compound & space group & system & functional & remark & isotropic HFCC for ¹³C [MHz] & axial component b of the carbon-13 hyperfine tensor (A∥ = a + 2b) [MHz] \\
\hline
4H-SiC & P63mc & vanadium (V, which isn't a vacancy) on Si's site next to a vacancy of C, 4H polytype, charge +1, spin 1, on the hexagonal site of C and the hexagonal site of Si, about C3v symmetry, nucleus: C with 3 Si at 1.86 to 1.89 Å and 1 V at 2.01 Å, 2.01 Å from the atom with the most spin, mean of 3 alike & r2SCAN on HSE06 geometries & in a test radical the isotropic part was over 25% off the all-electron value & -11.8 & 0.23 \\